Calculated properties

- DyVO4 in I41/amd, (110) surface, 5.0 Å film: DFT-PBEsol γ<sub>surf</sub> 0.71 J m-2
- Cs<sub>2</sub>CuAuCl<sub>6</sub> (100) surface in I4/mmm, No. 139, 3.6 Å thick: optB88-vdW (remark: doubtful: it includes the strain energy of another functional's geometry) γ<sub>surf</sub> 0.26 J m-2
- LiCN<sub>4</sub>H<sub>2</sub>O in P-1, No. 2: r2SCAN+D4 volume 9.9 Å3/atom
- B2 ruthenium aluminide: DFT (LDA) density of states within about 0.4 eV of the Fermi energy 0.765 states/eV per atom
- CdHg<sub>2</sub>Zn<sub>3</sub>S<sub>6</sub> in P3m1, No. 156, neutral vacant S site (next to 1 Hg and 3 Zn), supercell of 48 atoms: DFT-r2SCAN average outward breathing displacement of the defect's nearest neighbours -0.168 Å, maximum change in position of a host atom 1.597 Å
- SrGeN<sub>2</sub> (110) surface in I-42d, No. 122, 4.0 Å thick: DFT-r2SCAN ionisation energy 3.84 eV
- Ta4TiC5 in Immm, (001) surface, 7.8 Å film: DFT-PBEsol vacuum work function 4.12 eV
- Fe<sub>4</sub>PdNi<sub>5</sub> (110) surface in Pmmm, No. 47, 6.1 Å thick: DFT-r2SCAN density of states within about 0.2 eV of the Fermi energy 0.801 states/eV per atom, spin polarisation in the vicinity of the Fermi level -68.14 %, maximum site-projected spin moment 3.109 μ_B
- Sc5AuCu4 in P4/mmm, (110) surface, 9.2 Å film: DFT-HSE06 density of states within about 0.2 eV of the Fermi energy 0.676 states/eV per atom
- HfFe4Ni in F-43m: rVV10 (remark: doubtful: it includes the strain energy of another functional's geometry) mixing energy relative to HfFe<sub>5</sub> and HfNi<sub>5</sub> in the F-43m structure 53.27 meV/atom
- ZrRu<sub>2</sub>Si<sub>2</sub> in I4/mmm, No. 139, neutral vacant Ru site, 25-atom simulation cell, with respect to the elemental phases: MACE-MPA-0 (machine-learned potential) E<sub>f</sub> 2.17 eV
- Mg<sub>5</sub>AgSn<sub>4</sub> (110) surface in P4/mmm, No. 123, 9.4 Å thick: DFT-r2SCAN (remark: doubtful) density of states within about 0.2 eV of the Fermi energy 0.373 states/eV per atom